With RPBE ΔSCF on r2SCAN+rVV10 geometries, we obtain for a surface Co atom (bonded to 9 Co, and to 2 C of the adsorbate; 0.1 Å above the adsorbate-free surface's top heavy atom; one of 2 alike) beside reacted MgCp2 (split into C5H5Mg (on Co) and C5H5 (on Co)) on Co(0001) (clean surface) (surface concentration Γ = 1.19 nm⁻²) (remark: its lab check passed, but had no case like this; other products may be lower; about the mean of a spin-split line) a ΔE_B(Co 2p3/2) relative to the substrate line of -0.14 eV.